Calculated properties

Cl substituting for Si at the coincidence interface of B20 CoSi(001) with Ru(0001), interface of 5:15 surface cells, lattices rotated 11.6° relative to each other, Ru strain components 2.5% and -1.4%, one Si atom per 0.96 nm² replaced by the solute at 1.5 Å from the interface by r2SCAN meta-GGA (remark: not checked against measurements; an idealized interface, with no sites tried inside the Ru; r2SCAN probably overstates its magnetism; may not be fully relaxed; the host has moments that may be an artifact; the interface was relaxed in a higher electronic state) -> energy change on moving the solute from a substitutional site in bulk CoSi to the segregation site -1.71 eV
P occupying Si sites at the coincidence-lattice interface of B20-structured CoSi(001) against N-terminated TiN(111), area per solute 1.15 nm², supercell with 6:15 surface cells, rotation angle 0°, in-plane strains in TiN of 1.5% and -2.4% by r2SCAN meta-GGA (remark: not checked against measurements; an idealized interface, with no sites tried inside the TiN; r2SCAN probably overstates its magnetism; may not be fully relaxed; the host has moments that may be an artifact; the interface was relaxed in a higher electronic state) -> segregation energy at the most stable site, relative to a substitutional site in bulk CoSi (negative = favorable segregation) -0.54 eV